At the PBEsol on HSE06 geometries level, an N vacancy (charge -1; 3.7 Å into the amorphous Si3N4 from the interface at the N face (000-1) of Al0.25Ga0.75N; nearest its centre are Si at 1.1 Å, Si at 2.2 Å and Si at 2.4 Å) in a stack of slab of Al₀.₂₅Ga₀.₇₅N with Si₃N₄-covered polar faces (remark: atoms' shifts narrowly missed their lab check; one small model of the interface) shows a defect-induced N 1s BE shift in the initial-state approximation (one atom, 2.9 Å from the defect center) of -0.21 eV, a defect-induced Si 2p BE shift in the initial-state approximation (one atom, 3.1 Å from the defect center) of -0.03 eV, a defect-induced N 1s BE shift in the initial-state approximation (one atom, 3.2 Å from the defect center) of -0.49 eV, a defect-induced N 1s core-level binding energy shift (initial-state approximation, single atom at 3.3 Å from the defect centre, lower-valued of 2 groups there) of -0.61 eV, an initial-state N 1s core-electron binding energy shift (ΔCEBE) induced by the defect on one atom lying 3.3 Å from its centre, the higher in value of 2 classes at that radius of -0.26 eV and a defect-induced Si 2p BE shift in the initial-state approximation (one atom, 3.3 Å from the defect center) of -0.01 eV.